Relaxed structures from a DFT study of these cases:
- solid Ga(iPr-guan)2Cl; molecular crystal, hypothetical packing copied from the Al analogue
- gaseous Ga(iPr-guan)2Cl; hypothetical packing copied from the Al analogue

They can include metastable forms, forms that only their symmetry keeps from distorting, and reference structures, such as a clean host or a free molecule. Many lattices were held, and may come from another functional.

The crystal (GaC18H40N6Cl), relaxed in rev-vdW-DF2 with the lattice free:
{"group": "P2_1/c", "cell": {"a": 13.38, "b": 9.574, "c": 18.291, "beta": 99.84}, "sites": [["C", "4e", 0.0133, 0.68, 0.9495], ["C", "4e", 0.0192, 0.5827, 0.2385], ["C", "4e", 0.0425, 0.0673, 0.3393], ["C", "4e", 0.0843, 0.2094, 0.3688], ["C", "4e", 0.1252, 0.0129, 0.1051], ["C", "4e", 0.1661, 0.6101, 0.8992], ["C", "4e", 0.1774, 0.6529, 0.0331], ["C", "4e", 0.2138, 0.1107, 0.1332], ["C", "4e", 0.2325, 0.5913, 0.3953], ["C", "4e", 0.2789, 0.0954, 0.6873], ["C", "4e", 0.3021, 0.7139, 0.4243], ["C", "4e", 0.3094, 0.0687, 0.1024], ["C", "4e", 0.3118, 0.1819, 0.2539], ["C", "4e", 0.3534, 0.1709, 0.4481], ["C", "4e", 0.4077, 0.6927, 0.4049], ["C", "4e", 0.4103, 0.1793, 0.3823], ["C", "4e", 0.4529, 0.1533, 0.7464], ["C", "4e", 0.4843, 0.6137, 0.097], ["Cl", "4e", 0.2792, 0.7246, 0.7219], ["Ga", "4e", 0.2501, 0.5423, 0.7948], ["H", "4e", 0.0088, 0.7181, 0.4772], ["H", "4e", 0.0091, 0.5303, 0.1238], ["H", "4e", 0.0171, 0.1931, 0.6098], ["H", "4e", 0.0221, 0.2144, 0.8668], ["H", "4e", 0.029, 0.1275, 0.2243], ["H", "4e", 0.0348, 0.1056, 0.5259], ["H", "4e", 0.0474, 0.0195, 0.761], ["H", "4e", 0.0548, 0.0482, 0.1227], ["H", "4e", 0.0843, 0.6528, 0.2378], ["H", "4e", 0.1122, 0.0091, 0.0439], ["H", "4e", 0.1236, 0.2012, 0.4267], ["H", "4e", 0.1347, 0.6075, 0.0739], ["H", "4e", 0.1382, 0.2498, 0.3345], ["H", "4e", 0.1418, 0.5933, 0.6267], ["H", "4e", 0.1571, 0.6008, 0.4115], ["H", "4e", 0.1913, 0.216, 0.1113], ["H", "4e", 0.1926, 0.7368, 0.5485], ["H", "4e", 0.1997, 0.1166, 0.6924], ["H", "4e", 0.2222, 0.5872, 0.3343], ["H", "4e", 0.2498, 0.597, 0.0372], ["H", "4e", 0.2662, 0.0085, 0.9175], ["H", "4e", 0.2803, 0.2254, 0.4355], ["H", "4e", 0.2872, 0.1019, 0.628], ["H", "4e", 0.2943, 0.0703, 0.0413], ["H", "4e", 0.2975, 0.512, 0.2065], ["H", "4e", 0.311, 0.7144, 0.4856], ["H", "4e", 0.3337, 0.5373, 0.6212], ["H", "4e", 0.3393, 0.0611, 0.4612], ["H", "4e", 0.3725, 0.1414, 0.1212], ["H", "4e", 0.3984, 0.2206, 0.4973], ["H", "4e", 0.4031, 0.6793, 0.3447], ["H", "4e", 0.4191, 0.2088, 0.87], ["H", "4e", 0.4405, 0.6215, 0.1427], ["H", "4e", 0.4408, 0.6657, 0.048], ["H", "4e", 0.4438, 0.5992, 0.4333], ["H", "4e", 0.4565, 0.7165, 0.9224], ["H", "4e", 0.4688, 0.0623, 0.7838], ["H", "4e", 0.4757, 0.1253, 0.6931], ["H", "4e", 0.4914, 0.5023, 0.0834], ["H", "4e", 0.5, 0.2413, 0.7698], ["N", "4e", 0.1188, 0.6355, 0.959], ["N", "4e", 0.1228, 0.5371, 0.8387], ["N", "4e", 0.2316, 0.1131, 0.215], ["N", "4e", 0.2611, 0.6508, 0.8947], ["N", "4e", 0.3458, 0.1916, 0.7336], ["N", "4e", 0.3529, 0.1118, 0.316]]}

A free molecule (18 C, 1 Cl, 1 Ga, 40 H and 6 N atoms), relaxed in rev-vdW-DF2:
66
pbc="F F F"
H -0.153 -2.532 -3.386
H -1.786 -2.675 -4.12
H -1.069 -4.057 -3.243
H -3.387 -2.64 -0.736
H -2.79 -4.226 -1.32
H -3.675 -3.133 -2.424
H 2.035 0.189 3.704
H 2.443 1.858 4.231
H 3.732 0.743 3.693
H 3.531 3.312 2.4
H 3.211 2.858 0.706
H 4.533 2.057 1.614
H -3.268 -0.635 -3.068
H -3.092 0.646 -4.291
H -3.06 1.06 -2.55
H 0.557 1.292 -3.745
H -0.713 2.22 -2.894
H -0.901 1.813 -4.624
H -3.346 -2.29 1.4
H -2.288 -1.419 2.526
H -2.362 -3.201 2.579
H 0.958 -2.587 0.931
H 0.146 -3.304 2.348
H 0.301 -1.524 2.207
H 2.406 -1.599 -0.363
H 3.466 -1.192 -1.737
H 1.694 -0.959 -1.87
H 3.145 2.54 -1.434
H 3.959 1.214 -2.309
H 2.214 1.511 -2.539
H -0.494 3.817 3.685
H -0.673 3.586 1.919
H 0.943 3.528 2.675
H -1.864 0.334 3.524
H -2.364 1.609 2.374
H -2.155 1.991 4.107
H -0.96 -0.6 -4.056
H -1.31 -3.316 0.316
H 3.537 0.544 0.061
H 0.262 1.468 3.938
Cl -1.866 2.322 -0.315
N -1.711 -2.517 -1.99
N 2.553 1.469 2.132
N -0.735 -0.31 -1.969
N -1.256 -1.25 -0.008
N 1.488 0.962 0.047
N 0.206 0.969 1.879
C -1.156 -2.956 -3.254
C -2.948 -3.166 -1.59
C 2.687 1.051 3.513
C 3.51 2.468 1.685
C -2.755 0.312 -3.297
C -0.528 1.447 -3.655
C -2.372 -2.326 1.911
C 0.131 -2.456 1.646
C 2.558 -0.891 -1.191
C 3.028 1.509 -1.8
C -0.117 3.262 2.812
C -1.758 1.398 3.268
C -1.229 0.142 -3.279
C -1.213 -2.391 0.912
C 2.701 0.54 -0.661
C -0.292 1.751 3.022
C -1.249 -1.383 -1.352
C 1.438 1.148 1.384
Ga -0.478 0.595 -0.081

A free molecule (18 C, 1 Cl, 1 Ga, 40 H and 6 N atoms), relaxed in rev-vdW-DF2:
66
pbc="F F F"
H -3.856 -3.138 -2.183
H -3.422 -2.645 -0.523
H -2.88 -4.233 -1.162
H -0.404 -2.555 -3.416
H -2.085 -2.675 -4.038
H -1.328 -4.067 -3.212
H 2.029 0.038 3.636
H 2.418 1.686 4.235
H 3.721 0.611 3.65
H 3.483 3.23 2.495
H 3.162 2.876 0.779
H 4.5 2.041 1.629
H -3.457 -0.608 -2.92
H -3.317 0.661 -4.163
H -3.203 1.089 -2.429
H -0.854 2.207 -2.878
H -1.108 1.792 -4.597
H 0.369 1.249 -3.764
H -2.629 -1.938 2.267
H -1.008 -1.409 2.795
H -1.461 -3.132 2.908
H 0.873 -2.973 -0.066
H 0.686 -3.635 1.582
H 1.041 -1.897 1.354
H 2.493 -1.458 -0.692
H 3.413 -0.818 -2.079
H 1.623 -0.715 -2.06
H 2.906 2.815 -1.325
H 3.739 1.643 -2.385
H 1.97 1.86 -2.487
H -0.433 3.681 3.821
H -0.532 3.537 2.041
H 1.04 3.371 2.872
H -2.01 0.32 3.424
H -2.363 1.726 2.384
H -2.157 1.94 4.145
H -1.196 -0.614 -4.01
H -1.518 -3.327 0.468
H 3.485 0.695 -0.078
H 0.208 1.275 3.986
Cl -1.906 2.326 -0.244
N -1.863 -2.522 -1.917
N 2.534 1.39 2.122
N -0.881 -0.315 -1.936
N -1.285 -1.282 0.043
N 1.416 0.989 0.036
N 0.184 0.887 1.901
C -3.061 -3.172 -1.414
C -1.402 -2.966 -3.216
C 2.673 0.913 3.483
C 3.471 2.43 1.73
C -2.942 0.33 -3.181
C -0.709 1.426 -3.639
C -1.565 -2.219 2.302
C 0.488 -2.758 0.943
C 2.531 -0.653 -1.44
C 2.825 1.824 -1.797
C -0.036 3.147 2.943
C -1.798 1.386 3.264
C -1.42 0.137 -3.229
C -1.012 -2.445 0.898
C 2.615 0.717 -0.759
C -0.301 1.639 3.072
C -1.351 -1.395 -1.305
C 1.404 1.106 1.38
Ga -0.544 0.575 -0.038
